First-principles data

BaCa2Y6O12 [P-6] / r2SCAN / splitting of the top two valence bands 0.00 eV